Simulation summary

Formula	System	Functional	Remark	⁷⁵As isotropic hyperfine coupling constant a_iso [MHz]	⁷⁵As anisotropic hyperfine constant b (A∥ = a + 2b) [MHz]
gallium(III) arsenide	sulfur atom occupying an arsenic lattice site adjacent to a gallium-on-arsenic antisite defect, charge +1, spin 1, about Cs symmetry, nucleus: As with 4 Ga at 2.45 to 2.47 Å, 4.01 Å from the atom with the most spin, mean of 2 alike	r2SCAN on HSE06 geometries	the ground state is unsure; the isotropic part lacks core polarization; in a test radical the isotropic part was over 25% off the all-electron value	19.9	11.8